| Compound | System | Functional | Remark | Result |
|---|---|---|---|---|
| a free-standing (111) film of 5 cation layers cut from cubic (Fm-3m) ZrO2 | with 2 × (O replaced by NH) on each face per 45 Å² cell | LDA on r²SCAN+rVV10 geometries | not checked against measurements; the film left that phase as it relaxed, and what it became depends on the search; the bare film was held to its symmetry | energy of reaction of the bare film with NH₃ to release H₂O, per O replaced by NH (exothermic if negative) 0.874 eV |
| a free-standing (101) film of 4 cation layers cut from polar orthorhombic (Pca21) Hf0.5Zr0.5O2 | polar axis c, Hf and Zr in alternate planes, 1×2 cell, with 1 × (O²⁻ added on the positive face and O²⁻ taken off on the negative face) per 74 Å² cell | HSE06 on r²SCAN+rVV10 geometries | not checked against measurements; the bare film is only metastable; it may have no barrier to the lower form; only metastable | energy change relative to the bare film per pair of surface charges added (negative = favorable) -0.422 eV; ionisation energy change ΔIE from the bare film (bulk band-edge reference, two-face average) 0.54 eV |
| free-standing HfO₂ slab (parent phase: polar orthorhombic Pca21, orientation: (101), cation layers: 8) | top and bottom surfaces each with 3 NH replacing oxygen per 36 Å² cell, polar direction c | one-shot HSE06 on r²SCAN+rVV10 orbitals and geometries | not checked against measurements; includes the effect of the field from its faces' net charge; the bare film is only metastable; it may have no barrier to the lower form; only metastable | energy of reaction of the bare film with NH₃ to release H₂O, per O replaced by NH (exothermic if negative) 0.825 eV |